* Lu₂CrTh₃O₁₂ [Cmmm]: r²SCAN enthalpy of formation -3.57 eV per atom
* Cs₂InAsTe [Ima2]: r2SCAN+rVV10 enthalpy of formation -0.84 eV per atom
* SrCr₂O₇ [P2₁/c], spin-unpolarized: r²SCAN enthalpy of formation -2.17 eV per atom
* BaSrCrMoO₆ [F4̄3m]: r²SCAN enthalpy of formation -2.75 eV per atom
* CaMg₁₈BeSe₁₉S [P3m1]: r2SCAN+rVV10 enthalpy of formation -1.47 eV per atom
* ZnNb4S8 [F-43m]: r2SCAN+rVV10 enthalpy of formation -1.22 eV per atom
* ScZrTi [P6̄m2]: r²SCAN enthalpy of formation 0.07 eV per atom
* WSb₂O₆ [Aea2], spin-unpolarized: r²SCAN enthalpy of formation -1.81 eV per atom